First-principles data

the gas-phase protolysis ScBr3 + CH3C(O)OH → Sc(CH3C(O)O)Br2 + HBr
functional: transition-state theory with Eckart tunneling on ωB97M-V//ωB97X-D3(BJ)
remark: this method missed its lab check on rates; in ωB97M-V at 300 °C it's limited by collisions, so only an upper bound; overstated, as the saddle lies below the reactants
log₁₀ of the rate coefficient in cm³ molecule⁻¹ s⁻¹ at 100 °C in the high-pressure limit: -9.5
log₁₀ of the rate coefficient in cm³ molecule⁻¹ s⁻¹ at 200 °C in the high-pressure limit: -9.5
log₁₀ of the rate coefficient in cm³ molecule⁻¹ s⁻¹ at 300 °C in the high-pressure limit: -9.4
log₁₀ of the rate coefficient in cm³ molecule⁻¹ s⁻¹ at 400 °C in the high-pressure limit: -9.5

amorphous indium gallium zinc oxide with an atomic ratio of In:Ga:Zn = 2:1:3, In atom (bonded to 6 O; 3.45 Å from the defect) at interstitial H (charge -1; as H on metal; nearest metals Zn at 1.7 Å, Zn at 1.7 Å, Zn at 2.6 Å, Zn at 2.7 Å and Zn at 3.0 Å)
functional: LAK on r2SCAN geometries
remark: such values missed their lab check, which had only other elements; a learned potential made the glass; usually not the lowest form at this charge; includes a lasting rearrangement of the glass
QCC C_Q for In-115: -233 MHz

otherwise clean Si(001)-(2×1) with one P substituent in the nearest equivalent top site unbonded to the site, reaction SiH2Cl* → SiH2* + Cl* (decomposition of an adsorbed fragment; the group's Cl moves to a surface Si atom that is three or more bonds from its site, and its Si atom bonds to a surface Si atom that is two bonds from its site) at the two atoms of one dimer (Si-SiH2Cl and Si-Cl), A = 2.36 nm² per surface cell
functional: transition-state theory on rev-vdW-DF2//r2SCAN+rVV10
remark: r2SCAN+rVV10 missed its lab check on barriers; a state with two lone dangling bonds may have a lower, spin-polarized form; may be too high, as neighbouring dimers tilt alike at a saddle; the reference surface relaxed to a lower form
log10 of the rate constant in s⁻¹ at 400 °C: 7.4
log10 of the rate constant in s⁻¹ at 600 °C: 8.4
log10 of the rate constant in s⁻¹ at 800 °C: 9.0
log10 of the rate constant in s⁻¹ at 1000 °C: 9.5

Q³ α-cristobalite SiO2(101) surface (4.9 SiOH nm⁻²), band of the bend of OH bonded to Si (mixed with the Si-O stretch of OH bonded to Si; motion of the slab's own bonds; 2 modes per cell) at the reacting site before the step O-H* + MoCl5 → O-MoCl4* + HCl, in-plane cell area of 1.6 nm²
functional: r2SCAN+rVV10
remark: not checked against measurements
infrared intensity per cell for polarization perpendicular to the surface: 2.9 km/mol